{"formula": "O vacancy complexed with NH near the o-HfO2(100)/a-SiO2 heterointerface", "case": "within orthorhombic-phase HfO2 at a distance of 0.7 Å from interface 1", "xc": "HSE06 hybrid DFT", "remark": "one site in one model", "total spin magnetization in charge state +1 [μ_B]": 1, "largest atomic Hirshfeld spin population, on N, charge state +1 [μ_B]": 0.69}
{"formula": "C on Si's site near the interface of nitrided SiO2 on the polar faces of 4H-SiC", "case": "5.6 Å into the amorphous SiO2 from interface 2, the C face, (000-1), of 4H-SiC against nitrided SiO2, at a site bonded to 4 O", "xc": "HSE06 hybrid DFT", "remark": "one site in one model", "total spin magnetization in charge state 0 [μ_B]": 0.00, "shortest bond length of the C atom, to O, charge state 0 [Å]": 1.384, "IAO charge of the C atom, charge state 0 [e]": 0.81}
{"formula": "dangling Si bond with mixed Si2O back-bonding and added S, near the interface of HfO2/SiO2 on Si(001)", "case": "0.6 Å below the upper SiO2/Si(001) interface (interface 1), in the Si", "xc": "HSE06 hybrid DFT", "remark": "one site in one model; the passivant also bonds to other atoms", "total spin magnetization in charge state +1 [μ_B]": 0.00, "shortest bond length of the S atom, to Si, charge state +1 [Å]": 2.184, "IAO charge of the S atom, charge state +1 [e]": -0.28}
{"formula": "•Ge≡O3 defect near the GeO2/Ge(110) interface", "case": "2.0 angstroms inside the GeO2 (amorphous) from interface 2", "xc": "HSE06 hybrid DFT", "remark": "one site in one model", "total spin magnetization in charge state 0 [μ_B]": 1, "shortest bond length of the Ge atom, to O, charge state 0 [Å]": 1.751, "IAO charge of the Ge atom, charge state 0 [e]": 1.22, "largest atomic Hirshfeld spin population, on Ge, charge state 0 [μ_B]": 0.53}
{"formula": "Al replacing one Si atom near the interface of the SiO2/Si(001) stack after H addition", "case": "in the silicon, 3.6 Å away from interface 1", "xc": "HSE06 hybrid DFT", "remark": "one site in one model", "total spin magnetization in charge state 0 [μ_B]": 0.00}
{"formula": "one O2 molecule on free-standing graphene with an O_4V_2 defect (a divacancy whose 4 rim atoms are O)", "case": "at the penetration transition state", "xc": "rev-vdW-DF2 on r2SCAN+rVV10 geometries", "total magnetic moment [μ_B]": 2}
{"formula": "interstitial oxygen near the interfaces of a Hf0.5Zr0.5O2/SiO2 bilayer dielectric on Si(001)", "case": "0.1 Å into the Si from interface 4 (lower Si(001) face against SiO2), q=0 bonding 2 Si, q=-2 bonding 2 Si", "xc": "HSE06 hybrid DFT", "remark": "one site in one model; the defect moves or rebonds away from this site", "total spin magnetization in charge state -1 [μ_B]": 1, "shortest bond length of the O atom, to Si, charge state -1 [Å]": 1.609, "IAO charge of the O atom, charge state -1 [e]": -0.92, "largest atomic Hirshfeld spin population, on Si, charge state -1 [μ_B]": 0.46}
{"formula": "regular As–As bond with an extra Cl near the interface of As-terminated In0.5Ga0.5As(001) capped by Al2O3", "case": "d = 1.2 Å into In0.5Ga0.5As, interface 1: upper As-term. In0.5Ga0.5As(001)/Al2O3", "xc": "HSE06 hybrid DFT", "remark": "one site in one model; the passivant doesn't stay bonded at the defect", "total spin magnetization in charge state 0 [μ_B]": 1, "shortest bond length of the Cl atom, to Al, charge state 0 [Å]": 2.185, "IAO charge of the Cl atom, charge state 0 [e]": -0.30, "largest atomic Hirshfeld spin population, on As, charge state 0 [μ_B]": 0.68}
{"formula": "an N vacancy near the interface of h-BN on monolayer WSe2", "case": "5.1 Å into the h-BN from interface 1, at a site bonded to 3 B", "xc": "HSE06+D3(BJ)", "remark": "one site in one model", "total spin magnetization in charge state 0 [μ_B]": 1, "shortest B-B distance across the vacancy in charge state 0 [Å]": 2.19, "largest atomic Hirshfeld spin population, on B, charge state 0 [μ_B]": 0.28}
{"formula": "Ga vacancy near the SiO2/GaN interface, polar faces", "case": "in GaN, 6.0 Å from interface 1 (GaN (0001), Ga face, against SiO2), 4 N neighbours", "xc": "HSE06 hybrid DFT", "remark": "one site in one model", "total spin magnetization in charge state -2 [μ_B]": 1, "shortest N-N distance across the vacancy in charge state -2 [Å]": 3.38, "largest atomic Hirshfeld spin population, on N, charge state -2 [μ_B]": 0.74}
{"formula": "Si_Al near the a-Al2O3/a-SiO2 interface", "case": "4.9 Å deep in the a-Al2O3 layer measured from interface 2, bonded to 5 O", "xc": "HSE06 hybrid DFT", "remark": "one site in one model", "total spin magnetization in charge state +3 [μ_B]": 0.00, "shortest bond length of the Si atom, to O, charge state +3 [Å]": 1.668, "IAO charge of the Si atom, charge state +3 [e]": 1.75}
{"formula": "Ta on Al's site near the interface of amorphous Al2O3 on amorphous InGaZnO4", "case": "0.4 Å into the amorphous Al2O3 from interface 2, at a site bonded to 4 O", "xc": "HSE06 hybrid DFT", "remark": "one site in one model", "total spin magnetization in charge state +2 [μ_B]": 0.00, "shortest bond length of the Ta atom, to O, charge state +2 [Å]": 1.875, "IAO charge of the Ta atom, charge state +2 [e]": 1.82}
{"formula": "an O vacancy with added F near the interface of amorphous Al2O3 on β-Ga2O3(-201)", "case": "1.4 Å into the amorphous Al2O3 from interface 1", "xc": "HSE06 hybrid DFT", "remark": "one site in one model", "total spin magnetization in charge state +1 [μ_B]": 0.00, "shortest bond length of the F atom, to Al, charge state +1 [Å]": 1.861, "IAO charge of the F atom, charge state +1 [e]": -0.46}
{"formula": "one F atom on free-standing graphene with a Stone-Wales defect", "case": "at the transition state for passing through", "xc": "rev-vdW-DF2 on r2SCAN+rVV10 geometries", "remark": "bonds of the sheet break open", "total magnetic moment [μ_B]": 0.96}
{"formula": "O-vacancy defect close to the Al2O3 (amorphous)/SnO(001) heterointerface", "case": "6.1 Å deep in the a-Al2O3 layer measured from interface 2, bonded to 3 Al", "xc": "HSE06+D3(BJ)", "remark": "one site in one model", "total spin magnetization in charge state 0 [μ_B]": 0.00, "shortest Al-Al distance across the vacancy in charge state 0 [Å]": 2.58}
{"formula": "O-deficient site (V_O) with 2 F added, close to the a-La2O3/a-HfO2 interface", "case": "0.5 angstroms inside the HfO2 (amorphous) from interface 1", "xc": "HSE06 hybrid DFT", "remark": "one site in one model; its depth differs with its charge", "total spin magnetization in charge state +3 [μ_B]": 1, "largest atomic Hirshfeld spin population, on O, charge state +3 [μ_B]": 0.47}
{"formula": "O interstitial near the amorphous Al2O3/amorphous InGaZn4O7 interface", "case": "z = 0.3 Å into a-Al2O3 (z = 0 at interface 2), nearest bonded atoms 3 Al at q = 0 and 3 Al at q = -2", "xc": "HSE06 hybrid DFT", "remark": "one site in one model; the defect moves or rebonds away from this site", "total spin magnetization in charge state -1 [μ_B]": 1, "shortest bond length of the O atom, to Al, charge state -1 [Å]": 1.736, "IAO charge of the O atom, charge state -1 [e]": -0.91, "largest atomic Hirshfeld spin population, on O, charge state -1 [μ_B]": 0.62}
{"formula": "C_O with added H near the a-SiO2/a-InGaZnO4 interface", "case": "2.2 angstroms inside the InGaZnO4 (amorphous) from interface 2", "xc": "HSE06 hybrid DFT", "remark": "one site in one model", "total spin magnetization in charge state +1 [μ_B]": 0.00}
{"formula": "•N≡Ga3 center near the interface of Si3N4 on GaN(1-100)", "case": "GaN side of interface 1, d = 0.8 Å", "xc": "HSE06 hybrid DFT", "remark": "one site in one model; the carrier is trapped on other atoms nearby", "total spin magnetization in charge state 0 [μ_B]": 1, "shortest bond length of the N atom, to Ga, charge state 0 [Å]": 1.832, "IAO charge of the N atom, charge state 0 [e]": -0.92, "largest atomic Hirshfeld spin population, on N, charge state 0 [μ_B]": 0.46}
{"formula": "N replacing one Si atom near the interface of the Si3N4/Si(001) stack after H addition", "case": "in the silicon, 4.3 Å away from interface 1", "xc": "HSE06 hybrid DFT", "remark": "one site in one model; the passivant doesn't stay bonded at the defect", "total spin magnetization in charge state 0 [μ_B]": 0.00}
{"formula": "Al vacancy near the SiO2/Al0.25Ga0.75N interface, polar faces of Al0.25Ga0.75N", "case": "d = 5.8 Å from interface 1 on the Al0.25Ga0.75N side, metal-polar Al0.25Ga0.75N (0001) contacting SiO2, 4×N coordination", "xc": "HSE06 hybrid DFT", "remark": "one site in one model", "total spin magnetization in charge state -1 [μ_B]": 2, "shortest N-N distance across the vacancy in charge state -1 [Å]": 3.34, "largest atomic Hirshfeld spin population, on N, charge state -1 [μ_B]": 0.74}
{"formula": "O interstitial near the amorphous HfO2/amorphous InGaZn4O7 interface", "case": "4.0 Å from interface 2 in a-InGaZn4O7, bonded to 1 O for q = +2 and to 4 Zn for q = -2", "xc": "HSE06 hybrid DFT", "remark": "one site in one model", "total spin magnetization in charge state 0 [μ_B]": 0.00, "nearest-neighbour distance of the O atom (O–O), q = 0 [Å]": 1.472, "IAO charge of the O atom, charge state 0 [e]": -0.75}
{"formula": "single arsenic vacancy near the interface of fully strained Al0.25Ga0.75As on (001)-oriented GaAs", "case": "6.4 Å into the GaAs from interface 1, site bonded to 4 Ga", "xc": "HSE06 hybrid DFT", "remark": "one site in one model; the defect moves or rebonds away from this site", "total spin magnetization in charge state -3 [μ_B]": 0.00, "shortest Ga-Ga distance across the vacancy in charge state -3 [Å]": 2.41}
{"formula": "single arsenic vacancy near the interface of fully strained In0.5Al0.5As on (001)-oriented In0.5Ga0.5As", "case": "0.7 Å into the In0.5Ga0.5As from interface 1, at a site bonded to 1 Al + 1 Ga + 2 In", "xc": "HSE06 hybrid DFT", "remark": "one site in one model", "total spin magnetization in charge state -2 [μ_B]": 1, "d_min(Ga-In) across the vacancy, q = -2 [Å]": 2.75, "largest atomic Hirshfeld spin population, on Al, charge state -2 [μ_B]": 0.18}